Within GGA-PBEsol, monoclinic NaAgAlF₆ (space group C2, monoclinic) is found to have a Hill shear modulus of 15.23 GPa, an E_Hill of 39.66 GPa, a Hill-averaged Poisson ratio of 0.302, a longitudinal sound speed in the polycrystalline material of 3.795 km/s, an isotropic aggregate V_S of 2.022 km/s and a Debye temperature from elastic constants of 282.7 K.
Within PET-MAD-S 1.6 (machine-learned potential), SnGe7Pb4 (space group P3m1) is found to have a Hill shear modulus of 21.22 GPa, an E_Hill of 55.38 GPa, a second-order elastic constant C11 of 75.34 GPa, a second-order elastic constant C12 of 33.23 GPa, a second-order elastic constant C13 of 30.01 GPa and a second-order elastic constant C33 of 89.69 GPa.